Task: estimate the DFT (PBEsol) result for a neutral Sn monovacancy (V_Sn) in La3RhPt2Sn3 in P31m (simulation box of 27 atoms).
Answer: density of states within about 0.4 eV of the Fermi level 0.522 states/eV per atom

Q: What does DFT (r2SCAN) give for V2AlC MAX phase in P63/mmc?
A: The density of states within about 0.4 eV of the Fermi level is 0.536 states/eV per atom.